We ran HSE06 on hexagonal LuN2V in P6_3/mmc, No. 194 and found that its bulk modulus is 253 GPa.